Calculated properties

We ran optB86b-vdW on a two-quintuple-layer α-In2Se3 slab with stacking sequence AcBbA-BcCaB and both tetrahedral sides adjoining the van der Waals gap (at +4% biaxial strain, sites lettered from the bottom, anions in capitals) (remark: not checked against measurements; sensitive to the choice of valence shells) and found that its interlayer separation measured between the facing planes of atoms is 2.930 angstrom.